Computed values

crystal  symmetry  case  method  remark  mean electron effective mass [electron masses]
Rb6BiAs  P4/mmm  at 4.5 GPa  GGA-PBE  -  0.13
MgCdZnSe3  P3m1  on the lattice of MgCdZnS3  MS2  -  0.16
MoSSe  P-6m2  -1.5% uniaxial strain along [11-20], other dimensions held  LDA  doubtful  0.49
SnBi4Te7  P-3m1  +1.2% biaxial strain in the (0001) plane  vdW-DF-C09  doubtful: the gap is so narrow that the bands may be inverted  0.11